interstitial C near the interface of amorphous Al2O3 on amorphous InGaZn4O7, 1.8 Å into the amorphous InGaZn4O7 from interface 1, bonded to 3 O at charge +4, bonded to 1 O + 2 Zn at charge 0
functional: DFT-HSE06
remark: one site in one model; this method missed its lab check
Fermi contact term of the C-13 hyperfine interaction on the highest-spin-density atom, charge state +1: 12.9 MHz

Si vacancy with N in place of C beside it near the interface of SiO2 on the polar faces of 4H-SiC, 3.2 Å into the 4H-SiC from interface 1, the Si face, (0001), of 4H-SiC against SiO2
functional: DFT-HSE06
remark: one site in one model; a broken-symmetry spin state; this method missed its lab check
Fermi contact term of the C-13 hyperfine interaction on the highest-spin-density atom, charge state 0: 77.9 MHz

C on O's site with added H near the interface of amorphous Al2O3 on β-Ga2O3(-201), 0.8 Å into the β-Ga2O3 from interface 1
functional: DFT-HSE06
remark: one site in one model; the passivant doesn't stay bonded at the defect; this method missed its lab check
Fermi contact term of the C-13 hyperfine interaction on the highest-spin-density atom, charge state +2: 58.8 MHz